FeSi-type cobalt monosilicide / RPBE / ΔE_N (RPBE): 0.39 eV
SrZnOSe (P63mc, hexagonal) / HSE06 / calculated direct gap Eg^dir: 3.14 eV / calculated band gap including spin-orbit coupling: 3.01 eV / crystal density: 4.94 g cm⁻³ / decomposition energy (negative if stable): -7 meV/atom
Zr3SiO8 (I-42m, tetragonal) / PBE0 / total magnetic moment per atom: 0.00 μB/atom
Hg2ZnSe3 (Cc) / r2SCAN+rVV10 / formation enthalpy: -0.42 eV per atom
CaNd5Mg3 (P63/mcm, hexagonal), (10-10) slab / r2SCAN (remark: on the CaNdMg side of (10−10)) / energy barrier for dissociating gaseous H2O on the surface (r²SCAN): 0.00 eV
Ba3RuO7 (P4/mbm, tetragonal) / HSE06 / calculated direct gap Eg^dir: 0.50 eV
MgVO3 (P-1, triclinic), element: O, face: (1 1 1) / r2SCAN / surface oxygen vacancy formation energy: 4.69 eV
LaRuIn2 (Cmcm, orthorhombic) / r2SCAN / average vacancy-set energy: 1.55 eV
Ca2Zn7 (R-3m), (01-12) surface / r2SCAN / surface energy per unit area: 0.95 J/m2
Mg2PdAl3 (R-3m), (11-20) surface / r2SCAN / surface energy per unit area: 0.96 J/m2
K2CdSiS4 (C2, monoclinic) / r2SCAN+rVV10 / V/N: 25.5 A^3/atom
Mg30CoVO32 (P4/mmm, tetragonal) / r2SCAN+U / calculated E_gap: 1.29 eV